Computed values

Si substituting for Cu at the coincidence interface of Al-terminated θ-CuAl2(001) with Ta-terminated WC-type TaN(0001), substituting for Cu 3.1 Å from the interface plane, one solute atom per 1.08 nm², matched at 3:15 surface cells, rotated by 15°, TaN strained by 0.1% and -3.7% / r2SCAN (remark: not checked against measurements; an idealized interface, with no sites tried inside the TaN) / E_seg relative to a substitutional site in bulk CuAl2 (negative if bound) -0.12 eV